Calculated properties

Q: What does rev-vdW-DF2 give for MoWS4 (space group P-6m2) (+3% uniaxial deformation along [11-20])?
A: The unit cell dimension a is 3.176 Å, the c is 12.30 Å, the ρ is 6.194 g/cc, the nearest-neighbor distance averaged over all atoms is 2.404 Å, the minimum first-shell distance around S is 2.401 Å and the maximum distance from S to its first-shell neighbors is 2.432 Å.

Q: What does PBE give for Al3GaZn2O8 (space group Cm) (biaxially strained by +1.5% in the (001) plane)?
A: The unit cell dimension a is 17.61 Å, the unit-cell edge length b is 3.165 Å, the c is 5.323 Å, the ρ is 4.614 g/cc, the nearest-neighbor distance averaged over all atoms is 1.924 Å and the minimum first-shell distance around Al is 1.756 Å.